DFT results

According to r2SCAN meta-GGA, Co<sub>2</sub>Ga<sub>2</sub>Y [P4/nmm] has an interband ε2 (3 eV) of 9.6 and an interband ε2 (5 eV) of 6.2.
According to r2SCAN meta-GGA, N<sub>5</sub>Sc<sub>4</sub>Zr [Immm] has an interband ε2 (3 eV) of 5.1 and an interband ε2 (5 eV) of 6.1.